Q: What does LAK on r²SCAN geometries give for a Ga atom (bonded to 4 O; 3.74 Å from the defect) at an O vacancy (charge 0; the missing O was bonded to 2 In and 2 Zn; nearest metals Zn at 1.4 Å, Zn at 1.5 Å, In at 2.4 Å, In at 2.6 Å and Zn at 3.6 Å) in amorphous phase of In-Ga-Zn-O with 3:1:1 cation stoichiometry (remark: such values missed their lab check; a learned potential made the glass)?
A: The quadrupole coupling C_Q of ⁷¹Ga is 10.9 MHz.

Q: What does r²SCAN give for a Ga atom (neighbours O at 1.83, 1.85 and 1.90 Å; H at 1.56 Å; nearest metal Ga at 2.94 Å; 1.56 Å from the defect) at an O vacancy holding one H (charge +1; as H on metal; the missing O was bonded to 2 Ga and 1 Zn; nearest metals Ga at 1.7 Å, Zn at 2.0 Å, Ga at 2.5 Å, Ga at 2.8 Å and Ga at 3.2 Å) in amorphous Ga-Zn mixed oxide with a molar Ga-to-Zn ratio of 5:1 (remark: such values missed their lab check; a learned potential made the glass; the sign means little, as η is near 1)?
A: The quadrupole coupling C_Q of ⁷¹Ga is -16.2 MHz and the field-gradient asymmetry η is 0.93.

Task: estimate the r²SCAN result for a Ga atom (bonded to 4 O; 3.43 Å from the defect) at an O vacancy (charge 0; the missing O was bonded to 2 Ga and 2 Zn; nearest metals Ga at 1.6 Å, Ga at 1.8 Å, Zn at 2.5 Å, Zn at 2.6 Å and Zn at 2.8 Å) in amorphous Ga-Zn mixed oxide with a molar Ga-to-Zn ratio of 2:1 (remark: such values missed their lab check; a learned potential made the glass).
Answer: quadrupole coupling C_Q of ⁷¹Ga 10.6 MHz and field-gradient asymmetry η 0.58

Task: estimate the LAK on r²SCAN geometries result for a Ga atom (bonded to 6 O at 1.92 to 2.27 Å) in amorphous In-Ga oxide (In:Ga = 1:5) (defect-free, quenched sample 7) (remark: such values missed their lab check; a learned potential made the glass).
Answer: quadrupole coupling C_Q of ⁷¹Ga 18.6 MHz

Q: What does LAK on r²SCAN geometries give for a Ga atom (bonded to 4 O at 1.82 to 1.93 Å) in amorphous Ga-Zn oxide (Ga:Zn = 1:5) (defect-free, quenched sample 6) (remark: such values missed their lab check; a learned potential made the glass)?
A: The quadrupole coupling C_Q of ⁷¹Ga is 17.4 MHz.

Task: estimate the HSE06 on r²SCAN geometries result for a Ga atom (bonded to 4 O; to 5 O without the defect; 2.49 Å from the defect) at interstitial H (charge +1; as a hydroxyl; nearest metals Ga at 2.3 Å, Ga at 2.5 Å, Ga at 2.5 Å, Ga at 2.9 Å and Zn at 3.0 Å) in amorphous phase of In-Ga-Zn-O with 2:3:1 cation stoichiometry (remark: such values missed their lab check; a learned potential made the glass; includes a lasting rearrangement of the glass).
Answer: quadrupole coupling C_Q of ⁷¹Ga 14.1 MHz

Task: estimate the LAK on r²SCAN geometries result for a Ga atom (bonded to 4 O; 3.21 Å from the defect) at an O vacancy holding two H (charge +2; as one H on metal and a hydroxyl; the missing O was bonded to 1 In, 1 Ga and 1 Zn; nearest metals Ga at 1.7 Å, In at 2.3 Å, Zn at 2.4 Å, In at 3.3 Å and Zn at 3.4 Å) in amorphous phase of In-Ga-Zn-O with 2:1:2 cation stoichiometry (remark: such values missed their lab check; a learned potential made the glass).
Answer: quadrupole coupling C_Q of ⁷¹Ga -14.1 MHz

Q: What does r²SCAN with semicore states give for a Ga atom (bonded to 4 O at 1.82 to 1.92 Å) (the lower in coupling of 2 such) in amorphous phase of In-Ga-Zn-O with 1:2:1 cation stoichiometry (defect-free, quenched sample 6) (remark: such values missed their lab check; a learned potential made the glass; the sign means little, as η is near 1)?
A: The quadrupole coupling C_Q of ⁷¹Ga is -12.7 MHz.

Q: What does LAK on r²SCAN geometries give for a Ga atom (bonded to 4 O; 3.11 Å from the defect) at an O vacancy (charge 0; the missing O was bonded to 2 Ga and 1 Zn; nearest metals Ga at 1.2 Å, Ga at 1.7 Å, Zn at 2.7 Å, Ga at 3.1 Å and Zn at 3.3 Å) in amorphous Ga-Zn mixed oxide with a molar Ga-to-Zn ratio of 1:1 (remark: such values missed their lab check; a learned potential made the glass)?
A: The quadrupole coupling C_Q of ⁷¹Ga is 32.1 MHz.

Q: What does LAK on r²SCAN geometries give for a Ga atom (bonded to 4 O; 3.80 Å from the defect) at an O vacancy holding one H (charge -1; as H on metal; the missing O was bonded to 1 In, 1 Ga and 1 Zn; nearest metals Ga at 1.7 Å, In at 2.0 Å, Zn at 2.2 Å, Ga at 3.2 Å and Ga at 3.7 Å) in amorphous phase of In-Ga-Zn-O with 1:4:1 cation stoichiometry (remark: such values missed their lab check; a learned potential made the glass; metals trap two of the electrons, and in HSE06 such forms are almost never as stable as charge +1)?
A: The quadrupole coupling C_Q of ⁷¹Ga is 14.2 MHz.

Q: What does HSE06 on r²SCAN geometries give for a Ga atom (bonded to 4 O; 3.53 Å from the defect) at an O vacancy holding one H (charge +1; as H on metal; the missing O was bonded to 1 In and 2 Ga; nearest metals Ga at 1.9 Å, In at 2.2 Å, Ga at 2.4 Å, Ga at 2.9 Å and Ga at 3.5 Å) in amorphous In-Ga mixed oxide with a molar In-to-Ga ratio of 1:1 (remark: such values missed their lab check; a learned potential made the glass)?
A: The quadrupole coupling C_Q of ⁷¹Ga is 15.4 MHz.

Task: estimate the r²SCAN with semicore states result for a Ga atom (bonded to 4 O at 1.81 to 1.94 Å) in amorphous Ga2O3 (defect-free, quenched sample 7) (remark: such values missed their lab check; a learned potential made the glass).
Answer: quadrupole coupling C_Q of ⁷¹Ga 15.8 MHz

Task: estimate the LAK on r²SCAN geometries result for a Ga atom (bonded to 4 O at 1.88 to 1.93 Å) in amorphous In-Ga mixed oxide with a molar In-to-Ga ratio of 2:1 (defect-free, quenched sample 8) (remark: such values missed their lab check; a learned potential made the glass).
Answer: quadrupole coupling C_Q of ⁷¹Ga -17.7 MHz

Task: estimate the LAK on r²SCAN geometries result for a Ga atom (bonded to 4 O; 3.99 Å from the defect) at an O vacancy holding one H (charge +1; as H on metal; the missing O was bonded to 4 In; nearest metals In at 2.1 Å, In at 2.3 Å, In at 2.5 Å, In at 2.6 Å and Ga at 3.3 Å) in amorphous phase of In-Ga-Zn-O with 4:1:1 cation stoichiometry (remark: such values missed their lab check; a learned potential made the glass; the sign means little, as η is near 1).
Answer: quadrupole coupling C_Q of ⁷¹Ga -7.3 MHz

Q: What does HSE06 on r²SCAN geometries give for a Ga atom (bonded to 5 O; 3.95 Å from the defect) at interstitial H (charge -1; as H on metal; nearest metals In at 1.8 Å, In at 2.0 Å, Ga at 2.7 Å, Ga at 2.9 Å and Ga at 3.0 Å) in amorphous In-Ga mixed oxide with a molar In-to-Ga ratio of 1:2 (remark: such values missed their lab check; a learned potential made the glass; usually not the lowest form at this charge; the sign means little, as η is near 1)?
A: The quadrupole coupling C_Q of ⁷¹Ga is 16.6 MHz.

Q: What does HSE06 on r²SCAN geometries give for a Ga atom (bonded to 4 O; 2.89 Å from the defect) at an O vacancy holding two H (charge +2; as one H on metal and a hydroxyl; the missing O was bonded to 2 Ga and 1 Zn; nearest metals Ga at 1.8 Å, Ga at 1.9 Å, Zn at 2.6 Å, Zn at 3.2 Å and Ga at 3.4 Å) in amorphous phase of In-Ga-Zn-O with 1:3:6 cation stoichiometry (remark: such values missed their lab check; a learned potential made the glass)?
A: The quadrupole coupling C_Q of ⁷¹Ga is 20.8 MHz.